DFT results

Na3Ba3AsSb2 in P-62m was studied in optB86b-vdW, where its harmonic average of the effective mass of holes over crystal directions equals 0.257 m₀. Within HISS, the (11-20) surface plane of Ta4GaAlC2 in P-6m2 (7.7 Å slab) (remark: doubtful: it includes the strain energy of another functional's geometry) is found to have a surface energy of 3.06 J m⁻². Within r2SCAN, the (11-20) surface of CoNiCu4 in P3m1 (5.0 Å film) is found to have a vacuum work function of 4.43 eV. A V_O^{0} center (site 1 of 3) in Ca2CoWO6 in P2_1/c (40-atom simulation cell, with respect to the elemental phases) was studied in r2SCAN, where its formation enthalpy equals 5.52 eV. Ni substituting for Zn in Hf4ZnInN2 in P-6m2 (1 in 4) was studied in r2SCAN, where its substitution energy equals 0.34 eV. Within PBEsol, the (100) surface plane of UPAs in P4/nmm (3.8 Å slab) is found to have a calculated band gap E_g of 0.39 eV. La3YO6 in Cm was studied in PBEsol, where its average distance between La and its 7 nearest neighbours equals 2.493 Å and its average distance between Y and its 7 nearest neighbours equals 2.426 Å. Within HSE06, the (010) surface plane of Bi3SbTe6 in P2_1/m (4.3 Å slab) is found to have a conduction band minimum below the vacuum level of 3.62 eV. Within PET-OMat-S (machine-learned potential), Al3P2Sb in Imm2 is found to have a formation energy per atom of -0.43 eV/atom. A V_Au^{0} center in AuAg2In in I4/mmm (36-atom simulation cell, with respect to the elemental phases) was studied in PBEsol, where its formation enthalpy equals 0.86 eV. Within PBEsol, a Cr_Mn center (site 1 of 5) in Mn14FeCo in P4/mmm (substitution level 1/28) (remark: doubtful) is found to have an a-axis lattice constant of 4.938 Å, a c-axis length of 6.899 Å, a mean dopant–neighbour distance over the 12 closest atoms of 2.473 Å and a relative change in volume per atom of 0.070 %. The (110) surface plane of Fr3FeF6 in Fm-3m (13.5 Å slab) was studied in PBEsol, where its highest spin moment of any atom equals 4.033 Bohr magnetons.